DFT results

Within hybrid DFT (HSE06), Pd on Zn's site in zinc-blende ZnSe [F-43m] (remark: less sure for a partly filled d or f shell; the host's gap may be too narrow) is found to have a trap level Et − Ev (+/0) of 0.30 eV, a trap depth Ec − Et (+/0) of 2.12 eV, a trap level Et − Ev (0/−) of 1.29 eV and a trap depth Ec − Et (0/−) of 1.14 eV.

Within hybrid DFT (HSE06), substitutional P on the Se site in ordered Mg0.25Zn0.75Se [P-43m] (an ordered alloy) (remark: the host's gap may be too narrow; not checked against measurements) is found to have a trap level Et − Ev (+/0) of 0.41 eV, a trap depth Ec − Et (+/0) of 2.23 eV, a trap level Et − Ev (0/−) of 0.74 eV and a trap depth Ec − Et (0/−) of 1.90 eV.

When SiC (4H, P63mc) is measured, the defect level above the valence band is 0.24 eV (for Al, acceptor, activation energy, approximate) and the defect level above the valence band is 191 meV (for Al, acceptor, hexagonal site, photoluminescence). Substitutional Al on the C site in 4H-SiC (on the hexagonal site of C, net spin 1 μB at charge 0 and 0 μB at charge -1, in a metastable form at charge -1) was studied in hybrid DFT (HSE06) (remark: the same atoms are lower as another defect), where its trap level Et − Ev (0/−) equals 1.85 eV and its trap depth Ec − Et (0/−) equals 1.29 eV.

Er on Ce's site in ceria (CeO2) [Fm-3m] was studied in DD-RSH-CAM (remark: r2SCAN misplaces the host's 4f levels; this method missed its lab check), where its trap level Et − Ev (3+/2+) equals 0.86 eV, its trap depth Ec − Et (3+/2+) equals 4.28 eV, its trap level Et − Ev (2+/+) equals 1.52 eV, its trap depth Ec − Et (2+/+) equals 3.62 eV, its trap level Et − Ev (+/−) equals 1.55 eV and its trap depth Ec − Et (+/−) equals 3.58 eV.

Within hybrid DFT (HSE06), Br on O's site in B-Ta2O5 [C2/c] (on the 4e site with 2 Ta neighbours at a mean 1.91 Å) (remark: an unsure finite-size correction; the host's gap is unsure; this method missed its lab check) is found to have a trap level Et − Ev (7+/+) of 1.12 eV and a trap depth Ec − Et (7+/+) of 3.63 eV.

Substitutional Al on the Sc site adjacent to substitutional N on the O site in cubic Sc2O3 [Ia-3] (in its lowest form at each charge) was studied in DFT (r2SCAN) (remark: its two charges lie on unlike sites or axes; not checked against measurements), where its trap level Et − Ev (2+/0) equals 1.24 eV, its pressure derivative of the (+2/0) level position above the valence-band maximum equals -17 meV/GPa and its pressure coefficient of EC − ε(+2/0) equals 25 meV/GPa.

Within r2SCAN with HSE06 band edges, a Cl interstitial in rutile TiO2 (remark: a lower state may be missing; an unsure finite-size correction; the host's gap is unsure; the guest may have taken a host atom's site) is found to have a trap level Et − Ev (5+/3+) of 1.36 eV and a trap depth Ec − Et (5+/3+) of 2.02 eV.

Substitutional C on the O site adjacent to an O vacancy defect in alpha-Al2O3 (net spin 1 μB at charge -1 and 0 μB at charge -2, in a metastable form at charge -2) was studied in DD-r2SCAN, where its trap level Et − Ev (−/2−) equals 6.69 eV and its trap depth Ec − Et (−/2−) equals 3.46 eV.